r2SCAN gives interstitial H near the interface of amorphous Al2O3 on amorphous InGa3Zn2O8 (1.3 Å into the amorphous InGa3Zn2O8 from interface 2, bonded to 1 O at charge +1, bonded to 1 Ga + 1 In at charge -1) (remark: one site in one model; one charge is only metastable; the same calculation in HSE06 missed its lab check) a thermodynamic charge-state transition energy (+1/0) measured from the valence band top of amorphous InGa3Zn2O8 of 4.47 eV.

HISS gives an O vacancy near the interface of amorphous HfO2 on amorphous InGa3Zn2O8 (3.0 Å into the amorphous HfO2 from interface 2, at a site bonded to 3 Hf) (remark: one site in one model; one charge is only metastable; not converged with the cell's size; a lower structure may be missing; the same calculation in HSE06 missed its lab check) a thermodynamic charge-state transition energy (+2/+1) measured from the valence band top of amorphous InGa3Zn2O8 of 4.77 eV and a thermodynamic charge-state transition energy (+2/0) measured from the valence band top of amorphous InGa3Zn2O8 of 4.60 eV.